Relaxed structures from a DFT study of Cr at the Σ5 (210)[001] symmetric tilt grain boundary in fcc Cu

They can include metastable forms and reference structures, such as a clean host or a free molecule. Learned potentials proposed many of the starting structures, and made any amorphous part.

A periodic cell (CrCu180, net moment 4.2 μB), relaxed in r2SCAN with the first 30 atoms held:
181
Lattice="10.727 0 0 3.5757 7.9954 0 0 0 24.6857" pbc="T T T"
Cu 2.682 3.903 0
Cu 6.257 3.903 0
Cu 9.833 3.903 0
Cu 4.47 7.901 0
Cu 8.045 7.901 0
Cu 11.621 7.901 0
Cu 4.47 2.358 1.133
Cu 8.045 2.358 1.133
Cu 11.621 2.358 1.133
Cu 6.257 6.355 1.133
Cu 9.833 6.355 1.133
Cu 13.409 6.355 1.133
Cu 2.682 0.771 1.672
Cu 6.257 0.771 1.672
Cu 9.833 0.771 1.672
Cu 4.47 4.769 1.672
Cu 8.045 4.769 1.672
Cu 11.621 4.769 1.672
Cu 2.682 0.771 23.013
Cu 6.257 0.771 23.013
Cu 9.833 0.771 23.013
Cu 4.47 4.769 23.013
Cu 8.045 4.769 23.013
Cu 11.621 4.769 23.013
Cu 4.47 2.358 23.553
Cu 8.045 2.358 23.553
Cu 11.621 2.358 23.553
Cu 6.257 6.355 23.553
Cu 9.833 6.355 23.553
Cu 13.409 6.355 23.553
Cu 2.681 3.205 2.549
Cu 6.257 3.202 2.548
Cu 9.835 3.203 2.548
Cu 4.47 7.199 2.547
Cu 8.045 7.198 2.548
Cu 11.621 7.198 2.552
Cu 0.896 1.56 3.386
Cu 4.465 1.56 3.386
Cu 8.047 1.561 3.379
Cu 2.68 5.556 3.392
Cu 6.258 5.552 3.387
Cu 9.834 5.554 3.393
Cu 4.466 3.971 4.136
Cu 8.048 3.967 4.14
Cu 11.621 3.975 4.142
Cu 6.255 7.968 4.13
Cu 9.828 7.969 4.128
Cu 13.415 7.97 4.129
Cu 2.677 2.375 4.941
Cu 6.253 2.37 4.935
Cu 9.84 2.374 4.94
Cu 4.475 6.366 4.937
Cu 8.039 6.363 4.936
Cu 11.62 6.368 4.95
Cu 0.902 0.767 5.747
Cu 4.456 0.762 5.741
Cu 8.049 0.77 5.712
Cu 6.257 4.747 5.747
Cu 2.682 4.763 5.761
Cu 9.831 4.756 5.763
Cu 8.046 3.144 6.531
Cu 4.464 3.157 6.524
Cu 11.623 3.169 6.538
Cu 6.256 7.155 6.518
Cu 9.813 7.153 6.504
Cu 13.428 7.159 6.508
Cu 6.241 1.547 7.311
Cu 2.679 1.563 7.335
Cu 9.849 1.56 7.328
Cu 4.492 5.542 7.328
Cu 8.023 5.535 7.323
Cu 11.617 5.557 7.352
Cu 11.618 7.973 8.02
Cu 6.258 3.922 8.139
Cu 2.69 3.956 8.148
Cu 8.024 7.944 8.123
Cu 4.493 7.953 8.133
Cu 9.82 3.941 8.154
Cu 8.026 2.324 8.91
Cu 4.477 2.354 8.899
Cu 11.626 2.377 8.919
Cu 6.263 6.349 8.906
Cu 9.771 6.349 8.865
Cu 13.463 6.352 8.865
Cu 2.688 0.736 9.729
Cu 6.213 0.735 9.714
Cu 9.867 0.727 9.709
Cu 4.513 4.703 9.736
Cu 8.006 4.693 9.726
Cu 11.611 4.733 9.752
Cu 11.614 7.199 10.247
Cu 9.785 3.111 10.581
Cu 2.713 3.151 10.568
Cu 4.519 7.149 10.597
Cu 8.004 7.166 10.604
Cu 6.268 3.12 10.664
Cu 0.913 1.536 11.189
Cu 8.042 1.479 11.198
Cu 4.449 1.568 11.202
Cu 6.27 5.538 11.207
Cu 9.729 5.542 11.163
Cu 2.768 5.56 11.163
Cu 6.16 0.041 12.342
Cu 9.925 0.027 12.341
Cu 8.057 3.932 12.342
Cr 11.613 3.909 12.343
Cu 4.462 3.98 12.342
Cu 11.608 6.429 12.342
Cu 6.258 7.986 12.342
Cu 0.912 1.536 13.495
Cu 8.042 1.482 13.487
Cu 4.449 1.57 13.482
Cu 6.27 5.54 13.478
Cu 9.729 5.544 13.522
Cu 2.767 5.562 13.523
Cu 6.267 3.122 14.021
Cu 9.785 3.114 14.104
Cu 2.711 3.152 14.116
Cu 4.518 7.149 14.086
Cu 8.003 7.168 14.078
Cu 11.613 7.201 14.437
Cu 4.513 4.705 14.95
Cu 11.61 4.736 14.935
Cu 2.688 0.737 14.955
Cu 6.214 0.737 14.97
Cu 9.866 0.729 14.975
Cu 8.006 4.695 14.959
Cu 8.026 2.326 15.775
Cu 4.476 2.357 15.786
Cu 11.625 2.379 15.766
Cu 6.262 6.352 15.778
Cu 9.771 6.352 15.82
Cu 13.462 6.354 15.82
Cu 6.258 3.923 16.544
Cu 9.819 3.942 16.532
Cu 2.689 3.958 16.536
Cu 8.023 7.946 16.56
Cu 4.492 7.953 16.551
Cu 11.617 7.974 16.665
Cu 2.679 1.565 17.349
Cu 11.617 5.558 17.334
Cu 6.241 1.549 17.373
Cu 9.848 1.561 17.357
Cu 4.492 5.543 17.356
Cu 8.023 5.536 17.362
Cu 11.623 3.17 18.146
Cu 8.045 3.145 18.154
Cu 4.463 3.159 18.161
Cu 6.256 7.156 18.167
Cu 9.813 7.155 18.182
Cu 13.428 7.161 18.177
Cu 0.901 0.768 18.937
Cu 4.456 0.762 18.943
Cu 6.257 4.747 18.938
Cu 2.681 4.763 18.924
Cu 9.831 4.756 18.922
Cu 8.049 0.77 18.973
Cu 2.677 2.376 19.744
Cu 9.84 2.373 19.745
Cu 4.475 6.366 19.747
Cu 8.039 6.363 19.75
Cu 11.62 6.369 19.736
Cu 6.252 2.369 19.75
Cu 4.465 3.972 20.549
Cu 8.048 3.967 20.546
Cu 11.621 3.975 20.543
Cu 6.255 7.969 20.556
Cu 9.828 7.97 20.558
Cu 13.415 7.971 20.556
Cu 0.896 1.56 21.3
Cu 4.465 1.56 21.299
Cu 8.047 1.56 21.307
Cu 2.681 5.556 21.293
Cu 6.258 5.551 21.298
Cu 9.834 5.553 21.293
Cu 2.68 3.204 22.137
Cu 6.257 3.201 22.137
Cu 9.835 3.203 22.136
Cu 4.47 7.198 22.139
Cu 8.044 7.198 22.138
Cu 11.621 7.198 22.133

A periodic cell (CrCu179, net moment 4 μB), relaxed in r2SCAN with the first 30 atoms held:
180
Lattice="10.727 0 0 3.5757 7.9954 0 0 0 24.6857" pbc="T T T"
Cu 2.682 3.903 0
Cu 6.257 3.903 0
Cu 9.833 3.903 0
Cu 4.47 7.901 0
Cu 8.045 7.901 0
Cu 11.621 7.901 0
Cu 4.47 2.358 1.133
Cu 8.045 2.358 1.133
Cu 11.621 2.358 1.133
Cu 6.257 6.355 1.133
Cu 9.833 6.355 1.133
Cu 13.409 6.355 1.133
Cu 2.682 0.771 1.672
Cu 6.257 0.771 1.672
Cu 9.833 0.771 1.672
Cu 4.47 4.769 1.672
Cu 8.045 4.769 1.672
Cu 11.621 4.769 1.672
Cu 2.682 0.771 23.013
Cu 6.257 0.771 23.013
Cu 9.833 0.771 23.013
Cu 4.47 4.769 23.013
Cu 8.045 4.769 23.013
Cu 11.621 4.769 23.013
Cu 4.47 2.358 23.553
Cu 8.045 2.358 23.553
Cu 11.621 2.358 23.553
Cu 6.257 6.355 23.553
Cu 9.833 6.355 23.553
Cu 13.409 6.355 23.553
Cu 2.683 3.21 2.559
Cu 6.257 3.21 2.56
Cu 9.833 3.21 2.56
Cu 4.469 7.208 2.559
Cu 8.045 7.209 2.559
Cu 11.621 7.207 2.56
Cu 0.893 1.575 3.403
Cu 4.47 1.575 3.402
Cu 8.044 1.575 3.402
Cu 2.682 5.573 3.401
Cu 6.256 5.574 3.401
Cu 9.832 5.574 3.401
Cu 11.62 3.995 4.148
Cu 4.47 3.995 4.152
Cu 8.044 3.995 4.152
Cu 6.256 7.993 4.154
Cu 9.834 7.991 4.154
Cu 13.407 7.992 4.155
Cu 2.683 2.4 4.963
Cu 6.257 2.399 4.965
Cu 9.83 2.399 4.965
Cu 4.468 6.4 4.964
Cu 8.043 6.399 4.962
Cu 11.622 6.396 4.966
Cu 0.892 0.799 5.781
Cu 4.47 0.798 5.778
Cu 8.044 0.796 5.78
Cu 2.682 4.797 5.775
Cu 6.256 4.798 5.774
Cu 9.831 4.797 5.774
Cu 11.619 3.206 6.542
Cu 4.472 3.202 6.552
Cu 8.042 3.202 6.551
Cu 6.255 7.205 6.556
Cu 9.833 7.197 6.553
Cu 13.408 7.2 6.56
Cu 2.684 1.604 7.366
Cu 6.258 1.596 7.37
Cu 9.826 1.602 7.368
Cu 4.471 5.604 7.364
Cu 8.041 5.602 7.362
Cu 11.619 5.596 7.373
Cu 0.889 0.014 8.186
Cu 4.475 0.006 8.177
Cu 8.039 0 8.183
Cu 2.687 4.01 8.166
Cu 6.258 4.003 8.17
Cu 9.824 4.009 8.165
Cu 4.481 2.42 8.932
Cu 8.033 2.42 8.935
Cu 11.617 2.435 8.916
Cu 6.256 6.433 8.933
Cu 9.83 6.419 8.936
Cu 13.408 6.417 8.938
Cu 2.678 0.801 9.772
Cu 6.255 0.785 9.795
Cu 9.833 0.788 9.778
Cu 4.495 4.799 9.759
Cu 8.017 4.808 9.76
Cu 11.617 4.783 9.789
Cu 2.731 3.276 10.608
Cu 9.778 3.276 10.608
Cu 6.258 3.212 10.665
Cu 4.481 7.22 10.655
Cu 8.028 7.23 10.652
Cu 11.621 7.213 10.664
Cu 4.444 1.638 11.219
Cu 8.067 1.629 11.218
Cu 2.705 5.647 11.218
Cu 6.255 5.627 11.223
Cu 9.804 5.657 11.216
Cr 0.892 1.72 11.325
Cu 6.247 0.058 12.345
Cu 4.471 4.047 12.345
Cu 8.044 4.04 12.341
Cu 11.611 4.17 12.336
Cu 6.276 7.994 12.379
Cu 13.39 7.992 12.377
Cu 4.462 1.563 13.486
Cu 8.048 1.555 13.485
Cu 6.274 5.54 13.492
Cu 2.676 5.554 13.492
Cu 9.814 5.559 13.486
Cu 0.889 1.466 13.624
Cu 2.644 3.133 13.984
Cu 6.259 3.138 14.015
Cu 9.86 3.132 13.984
Cu 4.476 7.098 14.041
Cu 8.053 7.143 14.042
Cu 11.598 7.134 14.028
Cu 6.255 0.718 14.918
Cu 9.795 0.696 14.947
Cu 4.464 4.692 14.908
Cu 8.054 4.695 14.917
Cu 11.61 4.713 14.92
Cu 2.713 0.702 14.95
Cu 4.467 2.356 15.756
Cu 8.044 2.353 15.755
Cu 11.616 2.371 15.801
Cu 6.262 6.341 15.76
Cu 9.828 6.347 15.762
Cu 13.402 6.344 15.762
Cu 2.682 3.937 16.506
Cu 6.256 3.934 16.506
Cu 9.827 3.935 16.513
Cu 4.468 7.937 16.506
Cu 8.055 7.933 16.524
Cu 11.606 7.929 16.521
Cu 2.685 1.545 17.331
Cu 6.256 1.545 17.325
Cu 9.825 1.542 17.331
Cu 4.469 5.54 17.316
Cu 8.043 5.536 17.324
Cu 11.618 5.535 17.326
Cu 4.47 3.153 18.135
Cu 8.041 3.151 18.137
Cu 9.831 7.146 18.142
Cu 13.407 7.149 18.133
Cu 6.256 7.15 18.134
Cu 11.62 3.156 18.152
Cu 0.892 0.754 18.91
Cu 4.47 0.754 18.915
Cu 8.042 0.753 18.915
Cu 9.829 4.75 18.913
Cu 2.683 4.752 18.909
Cu 6.255 4.752 18.908
Cu 2.683 2.365 19.727
Cu 6.256 2.365 19.726
Cu 9.83 2.363 19.728
Cu 4.469 6.362 19.72
Cu 8.042 6.361 19.724
Cu 11.621 6.36 19.725
Cu 4.47 3.968 20.534
Cu 8.043 3.967 20.535
Cu 11.621 3.969 20.539
Cu 6.256 7.965 20.533
Cu 9.832 7.964 20.536
Cu 13.408 7.964 20.533
Cu 0.894 1.554 21.287
Cu 4.47 1.554 21.288
Cu 8.045 1.553 21.288
Cu 2.684 5.552 21.286
Cu 6.256 5.552 21.285
Cu 9.832 5.552 21.286
Cu 2.682 3.199 22.127
Cu 6.257 3.199 22.127
Cu 9.832 3.198 22.126
Cu 4.47 7.196 22.125
Cu 8.045 7.195 22.126
Cu 11.621 7.195 22.126

A slab (CrCu179, net moment 3.7 μB), relaxed in r2SCAN with the first 30 atoms held:
180
Lattice="10.727 0 0 3.5757 7.9954 0 0 0 36.25" pbc="T T F"
Cu 2.678 0.809 16.051
Cu 6.254 0.809 16.051
Cu 9.829 0.809 16.051
Cu 4.466 4.806 16.051
Cu 8.042 4.806 16.051
Cu 11.617 4.806 16.051
Cu 4.466 2.399 16.594
Cu 8.042 2.399 16.594
Cu 11.617 2.399 16.594
Cu 6.254 6.396 16.594
Cu 9.829 6.396 16.594
Cu 13.405 6.396 16.594
Cu 2.678 3.949 17.728
Cu 6.254 3.949 17.728
Cu 9.829 3.949 17.728
Cu 4.466 7.947 17.728
Cu 8.042 7.947 17.728
Cu 11.617 7.947 17.728
Cu 4.466 2.401 18.861
Cu 8.042 2.401 18.861
Cu 11.617 2.401 18.861
Cu 6.254 6.399 18.861
Cu 9.829 6.399 18.861
Cu 13.405 6.399 18.861
Cu 2.678 0.811 19.405
Cu 6.254 0.811 19.405
Cu 9.829 0.811 19.405
Cu 4.466 4.809 19.405
Cu 8.042 4.809 19.405
Cu 11.617 4.809 19.405
Cu 0.888 1.624 6.486
Cu 4.462 1.623 6.485
Cu 8.038 1.624 6.486
Cu 2.675 5.621 6.486
Cu 6.25 5.621 6.487
Cu 9.826 5.621 6.487
Cu 2.675 3.205 7.16
Cu 6.25 3.205 7.16
Cu 9.826 3.205 7.16
Cu 4.463 7.203 7.16
Cu 8.038 7.202 7.161
Cu 11.614 7.203 7.16
Cu 2.675 0.789 7.909
Cu 6.25 0.789 7.909
Cu 9.827 0.789 7.909
Cu 4.462 4.787 7.91
Cu 8.038 4.787 7.909
Cu 11.614 4.787 7.909
Cu 4.463 2.423 8.764
Cu 8.038 2.423 8.764
Cu 11.614 2.423 8.764
Cu 6.25 6.421 8.765
Cu 9.827 6.421 8.765
Cu 13.402 6.421 8.764
Cu 0.888 0.019 9.558
Cu 4.463 0.018 9.558
Cu 8.039 0.019 9.557
Cu 2.675 4.016 9.558
Cu 6.251 4.016 9.557
Cu 9.827 4.016 9.557
Cu 2.676 1.607 10.348
Cu 6.252 1.607 10.348
Cu 9.828 1.607 10.348
Cu 4.464 5.605 10.348
Cu 8.04 5.605 10.348
Cu 11.616 5.605 10.348
Cu 4.465 3.207 11.155
Cu 8.041 3.207 11.155
Cu 11.616 3.207 11.156
Cu 6.252 7.205 11.156
Cu 9.829 7.205 11.155
Cu 13.404 7.205 11.156
Cu 0.889 0.812 11.951
Cu 4.465 0.812 11.951
Cu 8.041 0.812 11.95
Cu 2.677 4.81 11.951
Cu 6.253 4.81 11.95
Cu 9.829 4.81 11.95
Cu 2.677 2.417 12.754
Cu 6.252 2.417 12.755
Cu 9.828 2.417 12.755
Cu 4.464 6.415 12.756
Cu 8.041 6.415 12.755
Cu 11.616 6.415 12.755
Cu 2.677 0.018 13.563
Cu 6.253 0.018 13.563
Cu 9.828 0.018 13.563
Cu 4.465 4.015 13.562
Cu 8.041 4.016 13.563
Cu 11.616 4.015 13.563
Cu 0.889 1.601 14.326
Cu 4.465 1.602 14.326
Cu 8.041 1.602 14.326
Cu 2.677 5.599 14.326
Cu 6.253 5.599 14.326
Cu 9.828 5.6 14.326
Cu 2.678 3.241 15.161
Cu 6.254 3.241 15.161
Cu 9.829 3.241 15.161
Cu 4.466 7.238 15.162
Cu 8.041 7.239 15.161
Cu 11.617 7.239 15.162
Cu 2.678 3.243 20.29
Cu 6.254 3.242 20.294
Cu 9.83 3.241 20.294
Cu 4.466 7.239 20.295
Cu 8.041 7.238 20.296
Cu 11.617 7.239 20.293
Cu 0.888 1.602 21.133
Cu 4.467 1.602 21.132
Cu 8.041 1.603 21.132
Cu 2.681 5.599 21.134
Cu 6.252 5.602 21.134
Cu 9.828 5.6 21.133
Cu 2.676 0.019 21.892
Cu 6.254 0.019 21.886
Cu 9.827 0.018 21.886
Cu 4.465 4.016 21.887
Cu 8.04 4.019 21.885
Cu 11.617 4.017 21.886
Cu 2.676 2.42 22.692
Cu 6.253 2.42 22.703
Cu 9.826 2.419 22.701
Cu 4.463 6.416 22.708
Cu 8.039 6.418 22.706
Cu 11.617 6.412 22.698
Cu 0.883 0.811 23.507
Cu 4.468 0.811 23.506
Cu 8.041 0.812 23.508
Cu 2.675 4.804 23.514
Cu 6.251 4.812 23.51
Cu 9.829 4.809 23.507
Cu 4.465 3.213 24.291
Cu 8.041 3.213 24.291
Cu 11.612 3.212 24.291
Cu 6.248 7.214 24.306
Cu 9.841 7.205 24.287
Cu 13.392 7.204 24.29
Cu 2.675 1.617 25.086
Cu 6.256 1.61 25.104
Cu 9.822 1.611 25.107
Cu 4.456 5.601 25.109
Cu 8.044 5.613 25.1
Cu 11.616 5.604 25.112
Cu 4.486 0.002 25.897
Cu 8.038 0.014 25.913
Cu 2.671 3.996 25.922
Cu 6.261 4.007 25.902
Cu 9.819 4.017 25.904
Cu 4.439 7.994 25.901
Cu 4.482 2.445 26.699
Cu 8.039 2.426 26.701
Cu 11.59 2.441 26.698
Cu 6.25 6.394 26.695
Cu 9.83 6.423 26.704
Cu 13.395 6.419 26.708
Cr 2.675 0.821 27.54
Cu 6.239 0.839 27.506
Cu 9.833 0.832 27.507
Cu 4.454 4.836 27.502
Cu 8.047 4.832 27.496
Cu 11.611 4.828 27.505
Cu 11.608 7.204 28.343
Cu 2.673 3.228 28.389
Cu 6.252 3.22 28.352
Cu 9.821 3.206 28.355
Cu 4.433 7.178 28.403
Cu 8.069 7.183 28.391
Cu 8.031 1.634 29.098
Cu 2.643 5.623 29.121
Cu 6.26 5.635 29.094
Cu 9.843 5.611 29.111
Cu 0.854 1.628 29.154
Cu 4.497 1.643 29.155
Cu 6.281 0.038 29.795
Cu 9.784 0.046 29.797
Cu 8.038 4.048 29.781
Cu 11.596 4.033 29.802
Cu 4.475 4.076 29.788
Cu 2.682 0.039 29.851

A slab (CrCu179, net moment 4.3 μB), relaxed in r2SCAN with the first 30 atoms held:
180
Lattice="10.727 0 0 3.5757 7.9954 0 0 0 36.25" pbc="T T F"
Cu 2.678 0.809 16.051
Cu 6.254 0.809 16.051
Cu 9.829 0.809 16.051
Cu 4.466 4.806 16.051
Cu 8.042 4.806 16.051
Cu 11.617 4.806 16.051
Cu 4.466 2.399 16.594
Cu 8.042 2.399 16.594
Cu 11.617 2.399 16.594
Cu 6.254 6.396 16.594
Cu 9.829 6.396 16.594
Cu 13.405 6.396 16.594
Cu 2.678 3.949 17.728
Cu 6.254 3.949 17.728
Cu 9.829 3.949 17.728
Cu 4.466 7.947 17.728
Cu 8.042 7.947 17.728
Cu 11.617 7.947 17.728
Cu 4.466 2.401 18.861
Cu 8.042 2.401 18.861
Cu 11.617 2.401 18.861
Cu 6.254 6.399 18.861
Cu 9.829 6.399 18.861
Cu 13.405 6.399 18.861
Cu 2.678 0.811 19.405
Cu 6.254 0.811 19.405
Cu 9.829 0.811 19.405
Cu 4.466 4.809 19.405
Cu 8.042 4.809 19.405
Cu 11.617 4.809 19.405
Cu 0.888 1.623 6.486
Cu 4.463 1.623 6.486
Cu 8.039 1.623 6.486
Cu 2.675 5.621 6.487
Cu 6.25 5.62 6.486
Cu 9.826 5.62 6.487
Cu 2.675 3.204 7.16
Cu 6.251 3.204 7.16
Cu 9.827 3.204 7.16
Cu 4.463 7.202 7.16
Cu 8.039 7.202 7.16
Cu 11.614 7.202 7.161
Cu 2.675 0.788 7.909
Cu 6.251 0.789 7.909
Cu 9.826 0.789 7.909
Cu 4.463 4.787 7.91
Cu 8.038 4.786 7.91
Cu 11.614 4.787 7.91
Cu 4.463 2.423 8.764
Cu 8.039 2.423 8.764
Cu 11.615 2.422 8.764
Cu 6.251 6.42 8.765
Cu 9.826 6.421 8.764
Cu 13.403 6.421 8.765
Cu 0.888 0.018 9.558
Cu 4.464 0.018 9.557
Cu 8.039 0.018 9.558
Cu 2.676 4.016 9.558
Cu 6.251 4.016 9.558
Cu 9.827 4.016 9.558
Cu 2.677 1.608 10.348
Cu 6.252 1.607 10.348
Cu 9.828 1.608 10.348
Cu 4.465 5.605 10.349
Cu 8.04 5.605 10.348
Cu 11.616 5.605 10.348
Cu 4.465 3.207 11.156
Cu 8.041 3.206 11.155
Cu 11.617 3.207 11.156
Cu 6.253 7.205 11.156
Cu 9.829 7.204 11.156
Cu 13.404 7.205 11.156
Cu 0.889 0.812 11.951
Cu 4.465 0.813 11.95
Cu 8.041 0.812 11.951
Cu 2.677 4.81 11.951
Cu 6.253 4.81 11.95
Cu 9.828 4.81 11.95
Cu 2.677 2.418 12.755
Cu 6.253 2.417 12.755
Cu 9.828 2.417 12.755
Cu 4.465 6.415 12.756
Cu 8.04 6.415 12.755
Cu 11.616 6.415 12.755
Cu 2.677 0.018 13.563
Cu 6.253 0.018 13.563
Cu 9.829 0.018 13.564
Cu 4.465 4.015 13.563
Cu 8.041 4.015 13.563
Cu 11.616 4.016 13.563
Cu 0.889 1.602 14.326
Cu 4.465 1.602 14.326
Cu 8.041 1.602 14.326
Cu 2.677 5.6 14.326
Cu 6.253 5.6 14.325
Cu 9.828 5.6 14.326
Cu 2.678 3.241 15.162
Cu 6.254 3.241 15.162
Cu 9.83 3.241 15.161
Cu 4.466 7.238 15.162
Cu 8.042 7.238 15.161
Cu 11.617 7.239 15.162
Cu 2.677 3.24 20.294
Cu 6.255 3.241 20.294
Cu 9.829 3.239 20.295
Cu 4.465 7.238 20.294
Cu 8.043 7.239 20.295
Cu 11.617 7.237 20.294
Cu 0.888 1.601 21.133
Cu 4.467 1.603 21.133
Cu 8.041 1.6 21.134
Cu 2.676 5.599 21.132
Cu 6.256 5.6 21.133
Cu 9.829 5.598 21.132
Cu 2.676 0.018 21.883
Cu 6.255 0.017 21.887
Cu 9.826 0.017 21.887
Cu 4.465 4.017 21.884
Cu 8.042 4.014 21.888
Cu 11.614 4.014 21.887
Cu 2.675 2.418 22.701
Cu 6.254 2.418 22.703
Cu 9.826 2.415 22.708
Cu 4.462 6.416 22.7
Cu 8.043 6.413 22.704
Cu 11.613 6.413 22.704
Cu 0.885 0.81 23.509
Cu 4.466 0.809 23.5
Cu 8.039 0.81 23.514
Cu 2.672 4.809 23.506
Cu 6.255 4.808 23.506
Cu 9.828 4.805 23.511
Cu 4.464 3.214 24.287
Cu 8.04 3.21 24.299
Cu 11.614 3.208 24.296
Cu 6.254 7.207 24.285
Cu 9.829 7.204 24.297
Cu 13.398 7.211 24.295
Cu 2.686 1.605 25.094
Cu 6.243 1.606 25.1
Cu 9.823 1.61 25.116
Cu 4.463 5.61 25.095
Cu 8.044 5.601 25.109
Cu 11.61 5.604 25.11
Cu 0.893 0.011 25.9
Cu 4.467 0 25.897
Cu 8.026 -0.001 25.916
Cu 2.674 4.008 25.898
Cu 6.248 4.008 25.903
Cu 9.829 3.998 25.926
Cu 4.46 2.426 26.688
Cu 8.016 2.408 26.701
Cu 11.635 2.411 26.698
Cu 6.246 6.423 26.682
Cu 9.825 6.403 26.716
Cu 13.404 6.421 26.688
Cu 2.698 0.821 27.488
Cu 6.225 0.814 27.496
Cu 9.822 0.8 27.478
Cu 4.458 4.843 27.482
Cu 8.021 4.826 27.509
Cu 11.631 4.846 27.515
Cu 2.687 3.227 28.327
Cu 6.227 3.209 28.335
Cu 4.476 7.232 28.347
Cu 8.034 7.181 28.332
Cu 11.599 7.205 28.383
Cr 9.831 3.153 28.485
Cu 1.01 1.61 29.133
Cu 4.449 1.628 29.095
Cu 7.925 1.597 29.129
Cu 6.213 5.633 29.078
Cu 9.819 5.625 29.148
Cu 2.713 5.685 29.091
Cu 2.731 0.001 29.8
Cu 6.179 0.021 29.808
Cu 9.834 0.152 29.763
Cu 4.45 4.047 29.776
Cu 7.929 4.072 29.837
Cu 11.729 4.098 29.838
